First-principles data

[DFT (PBEsol)] Sc3Ru2Pt (P-3m1), Ag substituting for Pt, 1 in 6: mean density of states in a window of roughly ±0.4 eV centred on E_F = 0.403 states/eV per atom
[DFT (PBEsol)] NiIn2Te4 (I-4), I-on-Te substitution, 1 in 20: mean density of states in a window of roughly ±0.4 eV centred on E_F = 0.670 states/eV per atom, net spin magnetic moment per cell = 0.001 μ_B, largest local magnetic moment (spin contribution) = 0.000 μ_B, spin polarization ratio near the Fermi energy = -1.12 %
[DFT (PBEsol)] MgLaRhGe2 (I-4m2), Ba substituting for La, 1 in 5: mean density of states in a window of roughly ±0.4 eV centred on E_F = 0.584 states/eV per atom
[HSE06 hybrid DFT] Ta3MoAsP3 (Amm2): mean density of states in a window of roughly ±0.4 eV centred on E_F = 0.274 states/eV per atom
[DFT (PBEsol)] La4As2TeS (Imma), neutral La vacancy (next to 3 As, 1 S and 2 Te), 32-atom cell: mean density of states in a window of roughly ±0.4 eV centred on E_F = 0.324 states/eV per atom
[HSE06 hybrid DFT] LaYSbO2 (I4mm), neutral interstitial B atom, 25-atom cell: mean density of states in a window of roughly ±0.4 eV centred on E_F = 0.024 states/eV per atom
[r2SCAN+SOC] Ti3W3Al2C4 (P3m1): mean density of states in a window of roughly ±0.4 eV centred on E_F = 0.446 states/eV per atom
[r2SCAN meta-GGA] GaAlSb2 (C222): mean density of states in a window of roughly ±0.4 eV centred on E_F = 0.333 states/eV per atom
[HSEsol] Nb2MoAl9 (C2/m), neutral Nb on the Al site (site 3 of 5), 36-atom cell: mean density of states in a window of roughly ±0.4 eV centred on E_F = 0.260 states/eV per atom, spin polarization ratio near the Fermi energy = 0.64 %, net spin magnetic moment per cell = 1.572 μ_B, largest local magnetic moment (spin contribution) = 0.544 μ_B
[MGGAC] Cu3Al (P63/mmc): mean density of states in a window of roughly ±0.4 eV centred on E_F = 0.279 states/eV per atom
[vdW-DF] Ca3Pt4Ga4 (I-42m), neutral Ca vacancy (site 2 of 2), 33-atom cell: mean density of states in a window of roughly ±0.4 eV centred on E_F = 0.397 states/eV per atom
[DFT-LDA] A15 Mo3Ge, Zn-on-Ge substitution, 1 in 8: mean density of states in a window of roughly ±0.4 eV centred on E_F = 0.501 states/eV per atom
[OFR2] SrTi4O8 (R-3m), La-on-Sr substitution, 1 in 4: mean density of states in a window of roughly ±0.4 eV centred on E_F = 0.561 states/eV per atom
[r2SCAN meta-GGA] Ca3YPt4 (I4/mmm), neutral Y on the Ca site (8-fold site), 32-atom cell (remark: doubtful): mean density of states in a window of roughly ±0.4 eV centred on E_F = 0.311 states/eV per atom
[DFT (PBEsol)] Ca2Mn3NiAs4 (P-4m2) (remark: doubtful): mean density of states in a window of roughly ±0.4 eV centred on E_F = 0.864 states/eV per atom
[r2SCAN meta-GGA] Y4AgSeS2 (P2/m), Te-on-S substitution (site 2 of 2), 1 in 8: mean density of states in a window of roughly ±0.4 eV centred on E_F = 0.509 states/eV per atom